Simulation summary

r²SCAN+U gives Mg3MnO4 [I4/mmm] a volume of 9.8 Å³/atom.

r²SCAN+SOC predicts that conduction electrons in BaY2MgO5 [Immm] has a Seebeck coefficient at 300 K (doping 1e+18 per cm³) of -461 μV/K, a Seebeck coefficient at 300 K (doping 1e+19 per cm³) of -267 μV/K, a Seebeck coefficient at 300 K (doping 1e+20 per cm³) of -102 μV/K and a Seebeck coefficient at 300 K (doping 1e+21 per cm³) of -29 μV/K.

r2SCAN meta-GGA predicts that delta-FeAl3Si2 [Pbcn] has a thermal pressure at 300 K (a) of 3.7 MPa/K, a thermal pressure at 300 K (b) of 3.7 MPa/K and a thermal pressure at 300 K (c) of 4.2 MPa/K.

r2SCAN meta-GGA predicts that Cs2LiVO4 [Cmc2_1] has a nearest neighbours (V–O) of 1.71 Å, a nearest neighbours (Li–O) of 1.91 Å and a nearest neighbours (Cs–O) of 3.08 Å.

r2SCAN meta-GGA predicts that monoclinic InTaO4 has a band edge's slope at 300 K (valence edge at a fixed lattice) of 0.45 meV/K, a band edge's zero point shift (valence edge at a fixed lattice) of 266 meV and a band edge's shift at 300 K (valence edge at a fixed lattice) of 342 meV.

r²SCAN+SOC predicts that p-type transport in BeGeN2 [Pna2_1] has a Seebeck coefficient at 600 K (doping 1e+18 per cm³) of 696 μV/K, a Seebeck coefficient at 600 K (doping 1e+19 per cm³) of 499 μV/K, a Seebeck coefficient at 600 K (doping 1e+20 per cm³) of 307 μV/K and a Seebeck coefficient at 600 K (doping 1e+21 per cm³) of 140 μV/K.

HSE06+SOC predicts that conduction electrons in AgGeSiP3 [Cm] has a Seebeck coefficient at 300 K (doping 1e+18 per cm³) of -442 μV/K, a Seebeck coefficient at 300 K (doping 1e+19 per cm³) of -256 μV/K, a Seebeck coefficient at 300 K (doping 1e+20 per cm³) of -119 μV/K and a Seebeck coefficient at 300 K (doping 1e+21 per cm³) of -44 μV/K.

r2SCAN meta-GGA gives SmMg2H7 [P4_12_12] a volume of 9.0 Å³/atom.

r²SCAN+U predicts that the Ti(2p3/2) photoemission peak of ilmenite-type NiTiO3 has a binding energy from the valence band top of 458.14 eV.

r²SCAN+rVV10 predicts that KHg2O2I [P6222] has an isochoric specific heat at 298 K of 0.221 J/(g K).

HSE06+SOC predicts that p-type transport in HgBeS2 [Pna2_1] has a Seebeck coefficient at 600 K (doping 1e+18 per cm³) of 652 μV/K, a Seebeck coefficient at 600 K (doping 1e+19 per cm³) of 455 μV/K, a Seebeck coefficient at 600 K (doping 1e+20 per cm³) of 265 μV/K and a Seebeck coefficient at 600 K (doping 1e+21 per cm³) of 115 μV/K.

r²SCAN+U gives perovskite InCrO3 a mean on site force constant (In) of 231 N/m, a mean on site force constant (Cr) of 373 N/m and a mean on site force constant (O) of 215 N/m.